DFT results

We ran DFT-r2SCAN on InY3C2 [Pmmn] and found that its net magnetic moment μ is 0.00 μB/atom.
When AgCs3 [Cmcm] is calculated with DFT-r2SCAN (remark: the magnetic order is undecided), the net magnetic moment μ is 0.05 μB/atom.
We ran DFT-PBEsol on PdRhP [F-43m] and found that its net magnetic moment μ is 0.00 μB/atom.
When In3PS3 [C2221] is calculated with DFT-HSE06, the net magnetic moment μ is 0.00 μB/atom.
We ran DFT-r2SCAN on TiGe7O16 [P2] and found that its net magnetic moment μ is 0.00 μB/atom.
We ran DFT-r2SCAN on BaSr3Sc2Ga2O10 [P1] and found that its net magnetic moment μ is 0.00 μB/atom.
When WMoS8 [P1] is calculated with vdW-DF-cx, the net magnetic moment μ is 0.00 μB/atom.
When RbKAu4 [F-43m] is calculated with DFT-r2SCAN, the net magnetic moment μ is 0.00 μB/atom.
We ran DFT-r2SCAN on hexagonal dilithium peroxide and found that its net magnetic moment μ is 0.00 μB/atom.
We ran r2SCAN+rVV10 on SnCaRb2Te4 [I-42m] and found that its net magnetic moment μ is 0.00 μB/atom.
We ran DFT-r2SCAN on Al2BiSb2 [P3m1] and found that its net magnetic moment μ is 0.00 μB/atom.
We ran r2SCAN+rVV10 on lithium metaborate [P21/c] and found that its net magnetic moment μ is 0.00 μB/atom.
When tellurium(VI) oxide [R-3c] is calculated with DFT-HSE06, the net magnetic moment μ is 0.00 μB/atom.
We ran optB88-vdW on CsCaInS3 [Cmcm] and found that its net magnetic moment μ is 0.00 μB/atom.
When Al2Be2O5 [Pna21] is calculated with DFT-r2SCAN, the net magnetic moment μ is 0.00 μB/atom.
When Ca8Cr3IrV4O24 [P-1] is calculated with r2SCAN+U, the net magnetic moment μ is 0.00 μB/atom.
When silver bismuth ditelluride [R3m] is calculated with DFT-r2SCAN, the net magnetic moment μ is 0.00 μB/atom.
When WNb4Ti3C8 [R-3m] is calculated with DFT-r2SCAN, the net magnetic moment μ is 0.00 μB/atom.
We ran r2SCAN+rVV10 on MgSb2Se2S2 [R-3m] and found that its net magnetic moment μ is 0.00 μB/atom.
We ran DFT-r2SCAN on Ni4PaAs2 [P42/mnm] and found that its net magnetic moment μ is 0.00 μB/atom.
When CuBS2 [I-42d] is calculated with DFT-r2SCAN, the net magnetic moment μ is 0.00 μB/atom.
We ran DFT-r2SCAN on N-phase sodium metaniobate and found that its net magnetic moment μ is 0.00 μB/atom.
When ZnCdS2 [I-42d] is calculated with HSE06+D3, the net magnetic moment μ is 0.00 μB/atom.
We ran r2SCAN+rVV10 on Cd2MgPI3 [Pm] and found that its net magnetic moment μ is 0.00 μB/atom.